First-principles data

GaYN2 in No. 156, -2% biaxial strain in the (0001) plane / GLLB-SC / electron effective mass m*: 0.20 m0